DFT results

Q: What does GLLB-SC give for cubic BaO3Zr?
A: The conduction-band effective mass is 0.58 m₀.

Task: estimate the GLLB-SC result for Hf2O8TiZr (space group P-4m2) (1 + 1 superlattice).
Answer: conduction-band effective mass 1.86 m₀

Task: estimate the rev-vdW-DF2 result for a 2D sheet of MoSe2.
Answer: EA 4.0 eV

Q: What does DFT (PBE) give for CoCu2Ni (space group P3m1)?
A: The magnetic moment per atom is 0.5 μ_B/atom.

Task: estimate the DFT (LDA) result for MoS2Se2Ti (space group P3m1) (4 + 4 superlattice) (remark: doubtful: it includes the strain energy of another functional's geometry).
Answer: formation energy from the elements -1.0 eV per atom

Task: estimate the DFT (PBEsol) result for Al2AsP (space group P3m1) (4 + 4 superlattice).
Answer: hole effective mass (harmonic mean over directions) 0.374 m₀

Task: estimate the SCAN result for BaO6SnSrTa (space group P4mm) (1 + 1 superlattice) (remark: doubtful: it includes the strain energy of another functional's geometry).
Answer: formation energy from the elements -2.8 eV per atom

Task: estimate the PET-MAD-S 1.6 (machine-learned potential) result for In2GaAlAs4 (space group Pmm2).
Answer: mean atomic volume 26 Å³ per atom